* BaPdUO₆ in P3̄1c, #163: r2SCAN calculated least direct gap with spin-orbit coupling 1.35 eV
* Rb₃MgHg₂Cl₉ in P3̄m1, #164: r2SCAN+rVV10 calculated least direct gap with spin-orbit coupling 1.37 eV
* Rb₃Ac₂ScS₆ in C2/m, #12: r2SCAN+rVV10 calculated least direct gap with spin-orbit coupling 2.79 eV
* Cs₂PtCl₃F in Amm2, #38: r2SCAN+rVV10 calculated least direct gap with spin-orbit coupling 2.13 eV
* RbTlAs2O6 in C2/c: r2SCAN calculated least direct gap with spin-orbit coupling 4.01 eV
* CsAuSiSe3 in C2/m: r2SCAN+rVV10 calculated least direct gap with spin-orbit coupling 1.93 eV
* KSr₂LaTe₄ in P2/m, #10: r2SCAN+rVV10 calculated least direct gap with spin-orbit coupling 1.09 eV
* KSb₂O₄(PO₄) in C2/c, #15: r2SCAN calculated least direct gap with spin-orbit coupling 3.36 eV
* Bi₅Al₃Br₁₂ in R3̄c, #167: r2SCAN+rVV10 calculated least direct gap with spin-orbit coupling 1.47 eV
* Tl₂Ni₃Se₄ in Fmmm, #69: r2SCAN calculated least direct gap with spin-orbit coupling 0.27 eV
* CsTlGa₂Br₈ in R3̄, #148: r2SCAN+rVV10 calculated least direct gap with spin-orbit coupling 3.79 eV
* BaSr₂CaSb₂O in I4mm, #107: r2SCAN+rVV10 calculated least direct gap with spin-orbit coupling 1.02 eV
* RbTl2AlF6 in R-3m: r2SCAN calculated least direct gap with spin-orbit coupling 4.84 eV
* cadmium(II) telluride in P4₂/mnm, #136: r2SCAN+rVV10 calculated least direct gap with spin-orbit coupling 1.05 eV [expt.: CdTe (sphalerite, F-43m): band gap = 1.5 eV (at Γ)]
* Ra₂SiPo₂S₂ in P2₁/m, #11: r2SCAN+rVV10 calculated least direct gap with spin-orbit coupling 1.06 eV
* Cs₂YNpO₆ in R3̄m, #166: r2SCAN calculated least direct gap with spin-orbit coupling 0.45 eV